At the PBEsol ΔSCF on r2SCAN+rVV10 geometries level, a surface Ru atom (bonded to 9 Ru, and to W of the adsorbate; 0.1 Å above the adsorbate-free surface's top heavy atom) beside reacted WCl5 (split into Cl3W (on Ru) and 2 × Cl (on Ru)) on uncovered (0001) face of ruthenium (adsorbed at an areal density of 0.99/nm²) (remark: its lab check passed, but had no case like this; other products may be lower) shows a core-level Ru 3d5/2 binding energy (from the Fermi level, calibrated to one measured line) of 279.94 eV and a core-level Ru 3d5/2 binding-energy shift (relative to the substrate's own line) of -0.05 eV.
According to PBEsol ΔSCF on r2SCAN+rVV10 geometries, a surface Ru atom (bonded to 6 Al and 4 Ru, and to F of the adsorbate; level with the adsorbate-free surface's top heavy atom) beside reacted XeF2 (split into Xe (on Ru), F (on Al) and F (on Al and Ru)) on clean RuAl(110) (adsorbed at an areal density of 1.00/nm²) (remark: its lab check passed, but had no case like this; its calibration, in a metal, may not carry over; other products may be lower) has a core-level Ru 3d5/2 binding energy (from the Fermi level, calibrated to one measured line) of 278.56 eV.